AlTiB4 (#191), -3% biaxial strain in the (11-20) plane
functional: r²SCAN
ε_⊥ (normal to the (11-20) plane): 0.601 %